Within PET-MAD-S 1.6+D3(BJ) (machine-learned potential), an isolated sheet of rhombohedral InGaSe2 [R3m] (2 ML) is found to have a cleavage energy of 0.31 J m⁻².

A film, in (10-10) orientation, of AuAgSn2 (approximately 7 Å thick, with Si on the outermost Sn sites) was studied in LDA, where its work function equals 4.76 eV.

Within PBE+D4, monoclinic Bi2Sb2Se3STe2 [Pm] is found to have a calculated minimum vertical band gap of 0.553 eV.

LiCuBi2O6 [R32] was studied in MACE-MPA-0 (machine-learned potential), where its volume equals 13.3 Å^3/atom.

The (110) surface of CsCl-type RbBr [Pm-3m] (11.5 Å film) was studied in PBE+D4, where its IP equals 5.13 eV.

beta-GaSe [P63/mmc] was studied in PBE+D3(BJ), where its lattice parameter a equals 3.778 Å and its c lattice constant equals 15.98 Å. Measurements on it find a = 3.75 Å (β).

Within PBE, the (110) facet of altaite (lead telluride) (18.6 Å thick layer) is found to have an electron affinity χ of 3.97 eV. In the lab, PbTe (Fm-3m) shows an electron affinity of 4.7 eV.

Within PBE, Cl-site Te in rhombohedral Na2HCl [R-3m] (-0.8% equibiaxial strain in (0001) ∥ cubic {111}, replacing 1 in every 7) is found to have a calculated max. energy gap near EF of 2.918 eV and a calculated energy gap between occupied and unoccupied states of 0.000 eV.